First-principles data

According to DFT (PBEsol), TaPb2 (Fddd) (+3% uniaxial strain along [010]) has a computed band-gap energy of 0.00 eV.
According to WC, CoNi2Pd intermetallic (P4/mmm) (+2% biaxial strain in the (001) plane) has a computed band-gap energy of 0.00 eV.
At the hybrid DFT (HSE06) level, MnFeZn2 intermetallic (I4/mmm) (at 3 GPa) shows a computed band-gap energy of 0.00 eV.
At the vdW-DF-C09 level, ZrSnSe2S2 (P-4) (+0.8% biaxial strain in the (110) plane) shows a computed band-gap energy of 0.69 eV.
According to r2SCAN+D3(BJ), Zr3S4SeTe (P3m1) has a computed band-gap energy of 0.00 eV.
According to DFT (PBEsol), TiN (titanium nitride) (P6_3/mmc) (at 1.5 GPa) has a computed band-gap energy of 0.00 eV. As measured, TiN (phase not stated) at ambient pressure has a band gap of 0 eV (metallic, no gap).
According to rev-vdW-DF2, β-lead(II) oxide (Pbcm) has a computed band-gap energy of 2.00 eV. In the lab, it shows a band gap of 2.7 eV (β-PbO massicot, orthorhombic).
At the MS2 level, CsGaCl3 (Pm-3m) shows a computed band-gap energy of 0.00 eV.
According to hybrid DFT (HSE06), PbO2 (lead dioxide) (I4_1/amd) (+3% biaxial strain in the (100) plane) (remark: doubtful) has a computed band-gap energy of 0.48 eV. Measurements on unstrained PbO2 (β, P42/mnm) find an optical gap of 1.7 eV.
At the DFT (r2SCAN) level, CsMgAlP2 (C2/m) shows a computed band-gap energy of 1.95 eV.
At the HSE06+D3 level, C2H3P (Cmc21) shows a computed band-gap energy of 4.67 eV.
According to DD-r2SCANH, RaMnTeO6 (P312) (at 2 GPa) has a computed band-gap energy of 4.66 eV.